Calculated properties

rock-salt KH, H vacancy (V_H) diffusion, 1+ charge state
functional: CCSD(T) embedded in RPA+
migration barrier (one hop, over the shortest distance, 4.00 Å): 0.46 eV

rutile SnO2, diffusion of Sn-site Si via Sn vacancies, 4- charge state
functional: r²SCAN
remark: this method missed its lab check
migration barrier (along [0 0 1]): 2.14 eV

orthorhombic YF3 (space group Pnma), H_i migration, 1- charge state
functional: r²SCAN
migration barrier (in all three dimensions): 0.44 eV

diamond-cubic Si, He_i migration, neutral charge state
functional: RPA+ on HSE06's orbitals
migration barrier (in all three dimensions): 0.76 eV

wurtzite GaN (space group P63mc), Fe_i migration, 2+ charge state, unpaired electrons: 4
functional: r²SCAN
migration barrier (within the (0 0 1) plane): 0.98 eV
upper bound on the migration barrier (in all three dimensions): 1.42 eV

α-quartz GeO2, N_i migration, 1- charge state
functional: RPA+ on r²SCAN's orbitals
remark: this method missed its lab check
migration barrier (in all three dimensions): 1.74 eV

zinc-blende CdTe, As_i migration, 1+ charge state
functional: RPA+ on HSE06's orbitals
remark: this method missed its lab check
migration barrier (in all three dimensions): 0.62 eV

anatase TiO2, Cu_i migration, 1+ charge state
functional: CCSD(T) embedded in RPA+
remark: this method missed its lab check
migration barrier (in all three dimensions): 0.68 eV

rock-salt MgO, As_i migration, 3+ charge state
functional: CCSD(T) embedded in RPA+
remark: this method missed its lab check
migration barrier (in all three dimensions): 2.02 eV

wurtz-stannite Ag2CdSiS4, Ag vacancy (V_Ag) diffusion, ion charge: 1, path: the easiest
functional: r²SCAN on a learned potential's paths
migration barrier: 0.49 eV

bulk 2H-WSe2 (space group P63/mmc), Co_i migration, neutral charge state, unpaired electrons: 1
functional: HSE06
remark: At the lowest form or the saddle a carrier is only weakly bound, and spreads over much of the supercell
migration barrier (within the (0 0 1) plane): 0.77 eV

zinc-blende ZnS, Sb_i migration, 1- charge state
functional: HSE06
remark: In r2SCAN a form with the displaced host atom further from the guest, or the host further rearranged, lies up to 0.2 eV below the lowest compact form; this method missed its lab check
migration barrier (in all three dimensions): 0.44 eV

zinc-blende GaP, Ar_i migration, neutral charge state
functional: RPA+ on r²SCAN's orbitals
migration barrier (in all three dimensions): 0.90 eV

monoclinic ZrO2, diffusion of O-site N via O vacancies, 1+ charge state
functional: RPA+ on r²SCAN's orbitals
remark: this method missed its lab check
migration barrier (within the (1 0 0) plane): 2.16 eV

α-quartz SiO2 (space group P3221), K_i migration, 1+ charge state
functional: HSE06
migration barrier (along [0 0 1]): 0.20 eV

wurtzite AlN, Cr_i migration, neutral charge state
functional: CCSD(T) embedded in RPA+
remark: At the highest saddle the closed shell isn't the lowest electronic state; If the spin changes on the way, to 4 unpaired electrons, the barrier in r2SCAN could be as low as 1.31 eV; If the spin changes on the way, to 4 unpaired electrons, the barrier in HSE06 could be as low as 1.23 eV; If the spin changes on the way, to 2 unpaired electrons, the barrier in r2SCAN in the smaller cell could be as low as 1.58 eV; this method missed its lab check
migration barrier (within the (0 0 1) plane): 2.98 eV

Cu2O (space group Pn-3m), Be migration by the interstitial mechanism, cuprite, charge +2
functional: HSE06
remark: In r2SCAN a form with the displaced host atom further from the guest, or the host further rearranged, lies up to 0.1 eV below the lowest compact form; The lowest form's or the saddle's largest moves, in the smaller cell and then in HSE06, add up to over 0.8 Å, so HSE06's value is less sure
migration barrier (in all three dimensions): 0.39 eV

CsF, Cs migration by the vacancy mechanism, rock-salt, charge -1
functional: HSE06
migration barrier (one hop, over the shortest distance, 4.25 Å): 0.65 eV

CaTi2O4 (space group Cmcm), O_i migration, ion charge: -2, path: the easiest
functional: r²SCAN+U on a learned potential's paths
migration barrier: 0.40 eV

TaC (space group Fm-3m), W migration by the vacancy mechanism, rock-salt, on Ta's site, paired with a vacancy of Ta
functional: r²SCAN
migration barrier (in all three dimensions): 4.92 eV
top of the highest hop in which the guest moves: 4.67 eV

AlAs, Co migration by the interstitial mechanism, zinc-blende, charge +1, unpaired electrons: 2
functional: RPA+ on r²SCAN's orbitals
migration barrier (in all three dimensions): 0.77 eV

β-Ga2O3, Ag_i migration, 1+ charge state
functional: r²SCAN
remark: this method missed its lab check
migration barrier (along [0 1 0]): 0.10 eV

SrTiO3 (space group I4/mcm), Zr migration by the interstitial mechanism, tetragonal, charge +4
functional: r²SCAN
migration barrier (in all three dimensions): 2.79 eV

rock-salt ScSe, Se vacancy (V_Se) diffusion, path: the easiest
functional: r²SCAN on a learned potential's paths
migration barrier: 1.39 eV

Ca2ZrO4 (space group Pbam), Ca vacancy (V_Ca) diffusion, ion charge: 2, path: the easiest
functional: r²SCAN on a learned potential's paths
migration barrier: 0.63 eV

CaBiO2Cl (space group P21/m), Ca migration by the vacancy mechanism, charge: 2, path: the easiest
functional: r²SCAN on a learned potential's paths
migration barrier: 1.39 eV

zinc-blende GaAs (space group F-43m), Mo_i migration, neutral charge state
functional: r²SCAN
remark: If the spin changes on the way, to 4 unpaired electrons, the barrier in r2SCAN could be as low as 1.26 eV; If the spin changes on the way, to 4 unpaired electrons, the barrier in HSE06 could be as low as 1.27 eV; If the spin changes on the way, to 2 unpaired electrons, the barrier in r2SCAN in the smaller cell could be as low as 1.69 eV
migration barrier (in all three dimensions): 2.06 eV

fcc Ag (space group Fm-3m), He_i migration
functional: r²SCAN
migration barrier (in all three dimensions): 0.14 eV

fcc Pt (space group Fm-3m), N_i migration
functional: r²SCAN
migration barrier (in all three dimensions): 1.81 eV

zircon-type HfSiO4 (space group I41/amd), S_i migration, 2+ charge state
functional: r²SCAN
migration barrier (along [0 0 1]): 1.59 eV
upper bound on the migration barrier (in all three dimensions): 2.04 eV

ordered BaZr0.75Ti0.25O3 (space group I4mm), O vacancy (V_O) diffusion, ion charge: -2, path: the easiest
functional: HSE06 on a learned potential's paths
migration barrier: 1.26 eV

ordered zinc-blende In0.5Ga0.5As (space group P-4m2), K_i migration, 1+ charge state
functional: r²SCAN
migration barrier (in all three dimensions): 1.04 eV
upper bound on the migration barrier (within the (0 0 1) plane): 1.07 eV